DFT results

| compound | symmetry | functional | result |
|---|---|---|---|
| AgCsScTe3 | P2_1/m, monoclinic | r²SCAN+rVV10 | average net Bader charge per Cs atom 0.77 e; average net Bader charge per Ag atom 0.07 e; average net Bader charge per Sc atom 1.68 e; average net Bader charge per Te atom -0.84 e |
| full-Heusler Co2CrGe | - | r2SCAN meta-GGA | average net Bader charge per Co atom -0.33 e; average net Bader charge per Cr atom 0.77 e; average net Bader charge per Ge atom -0.12 e |
| Sc2Se3 | C2/m | r2SCAN meta-GGA | average net Bader charge per Sc atom 1.80 e; average net Bader charge per Se atom -1.20 e |
| TaFe4Al | F-43m | r2SCAN meta-GGA | average net Bader charge per Ta atom 0.85 e; average net Bader charge per Fe atom -0.50 e; average net Bader charge per Al atom 1.14 e |